Calculated properties

| formula | space group | method | remark | result |
|---|---|---|---|---|
| Fe2V3P6O24Te | P1, no. 1 | DFT-HSE06 | - | computed least direct gap 1.81 eV; computed band gap with spin-orbit coupling 1.80 eV |
| K2CeSi6O15 | C2/c, no. 15 | DFT-HSE06 | - | computed least direct gap 4.33 eV; computed band gap with spin-orbit coupling 4.26 eV |
| CoIn(BO3)2 | R-3 | DFT-HSE06 | - | computed least direct gap 4.37 eV; computed band gap with spin-orbit coupling 4.34 eV |
| C14H10Hg2S2 | P-1 | r2SCAN+rVV10 | - | computed least direct gap 1.87 eV; computed band gap with spin-orbit coupling 1.81 eV |
| ErMoB4 | Pbam | DFT-r2SCAN | 4f levels left out | computed least direct gap 0.48 eV |
| BaPuO2N | P4/mmm, no. 123 | DFT-HSE06 | - | computed least direct gap 2.57 eV |
| AlSCl | Pca2_1, no. 29 | r2SCAN+rVV10 | - | computed least direct gap 5.05 eV |
| FeAsO4 | I-4, no. 82 | r2SCAN+U | - | computed least direct gap 3.49 eV |
| Ba2HCl3 | Ibam, no. 72 | DFT-HSE06 | - | computed least direct gap 5.42 eV; computed band gap with spin-orbit coupling 5.23 eV |
| Cs3NbPo4 | I-43m, no. 217 | DFT-HSE06 | - | computed least direct gap 1.68 eV; computed band gap with spin-orbit coupling 1.18 eV; computed least direct gap with spin-orbit coupling 1.18 eV |
| TlPt2S3 | P-3m1, no. 164 | DFT-HSE06 | - | computed least direct gap 1.59 eV; computed band gap with spin-orbit coupling 1.51 eV; computed least direct gap with spin-orbit coupling 1.52 eV |
| Tl2BiAuCl6 | P1, no. 1 | DFT-HSE06 | - | computed least direct gap 3.14 eV; computed band gap with spin-orbit coupling 2.94 eV; computed least direct gap with spin-orbit coupling 2.94 eV |
| TlPbPrBr6 | P-31c, no. 163 | DFT-HSE06 | 4f levels left out | computed least direct gap 4.36 eV |
| Sc2WO6 | P4_2/mnm, no. 136 | GW (G0W0@r2SCAN) | - | computed least direct gap 4.20 eV; quasiparticle weight at valence top 0.74; quasiparticle weight at conduction bottom 0.78; computed band gap with spin-orbit coupling 4.10 eV; computed least direct gap with spin-orbit coupling 4.10 eV |
| Ba3PbV4O14 | P-1, no. 2 | DFT-r2SCAN | - | computed least direct gap 3.42 eV; computed band gap with spin-orbit coupling 3.35 eV |
| Mg3(PO4)2·22H2O | P-1, no. 2 | DFT-HSE06 | - | computed least direct gap 6.82 eV; computed band gap with spin-orbit coupling 6.82 eV |
| CrWO4 | Cmmm, no. 65 | DFT-HSE06 | - | computed least direct gap 1.59 eV |
| C10H10Cl2N2O4 | P2_1/c, no. 14 | DFT-HSE06 | - | computed least direct gap 4.34 eV; computed band gap with spin-orbit coupling 4.18 eV |
| TlAg3S2 | Pbcn, no. 60 | DFT-HSE06 | - | computed least direct gap 1.47 eV; computed band gap with spin-orbit coupling 1.31 eV; computed least direct gap with spin-orbit coupling 1.37 eV |
| ordered Hg0.25Cd0.75S | P-43m, no. 215 | DFT-HSE06 | - | computed least direct gap 1.66 eV; computed band gap with spin-orbit coupling 1.65 eV; computed least direct gap with spin-orbit coupling 1.65 eV |
| Na2CaHgF6 | R3, no. 146 | DFT-HSE06 | - | computed least direct gap 5.24 eV; computed band gap with spin-orbit coupling 5.00 eV; computed least direct gap with spin-orbit coupling 5.11 eV |
| Li2Al2CrSbO8 | Cm, no. 8 | DFT-HSE06 | - | computed least direct gap 4.52 eV; computed band gap with spin-orbit coupling 4.31 eV |
| K8OBr3Cl3 | R-3m | r2SCAN+rVV10 | - | computed least direct gap 2.14 eV |
| CuPdO2 | Pmna, no. 53 | r2SCAN+U | - | computed least direct gap 1.53 eV |
| C10H12CoN2O8S2 | C2/c, no. 15 | DFT-HSE06 | - | computed least direct gap 4.14 eV |
| Ca5Co3Si4O16 | P-1, no. 2 | DFT-HSE06 | - | computed least direct gap 4.72 eV |
| Tm2(CO3)3 | I2_13, no. 199 | DFT-HSE06 | 4f levels left out | computed least direct gap 7.96 eV |
| C8H3NOS2 | P2_1/c, no. 14 | DFT-HSE06 | - | computed least direct gap 3.71 eV; computed band gap with spin-orbit coupling 3.58 eV |
| CaFeF4 | C2/c, no. 15 | DFT-HSE06 | - | computed least direct gap 3.99 eV |
| K2IrCl4F2 | I4/mmm, no. 139 | DFT-HSE06 | - | computed least direct gap 1.79 eV |
| Mg3MoN4 | Pmn2_1, no. 31 | GW (G0W0@r2SCAN) | - | computed least direct gap 4.79 eV; quasiparticle weight at valence top 0.75; quasiparticle weight at conduction bottom 0.78; computed band gap with spin-orbit coupling 4.71 eV; computed least direct gap with spin-orbit coupling 4.78 eV |
| C2H3AgN3O4Re | P-1 | DFT-HSE06 | - | computed least direct gap 4.08 eV; computed band gap with spin-orbit coupling 3.98 eV; computed least direct gap with spin-orbit coupling 4.04 eV |